| crystal | space group | system | theory | result |
|---|---|---|---|---|
| wurtzite AlN | P63mc | Mg on Al's site next to a vacancy of Al, charge -1, spin 3/2, about Cs symmetry, nucleus: N with 2 Al at 1.83 Å and 1 Mg at 2.02 Å, with the most spin | DFT-HSE06 | isotropic ¹⁴N hyperfine coupling a 10.1 MHz; axial ¹⁴N hyperfine coupling b (A∥ = a + 2b) 11.8 MHz; quadrupole coupling eQVzz/h of ¹⁴N 5.67 MHz; field-gradient asymmetry η 0.16; net spin on the atom (in its Voronoi cell) 0.806 electrons; net s spin on the atom (in its PAW sphere) 0.021 electrons |
| h-BN | - | (C_B + V_B) complex, at the measured lattice, charge -1, spin 1/2, about Cs symmetry, nucleus: N with 2 B at 1.39 Å, with the most spin | PBEsol on HSE06 geometries | isotropic ¹⁴N hyperfine coupling a 91.5 MHz; axial ¹⁴N hyperfine coupling b (A∥ = a + 2b) 21.1 MHz; quadrupole coupling eQVzz/h of ¹⁴N -0.87 MHz; net spin on the atom (in its Voronoi cell) 0.436 electrons |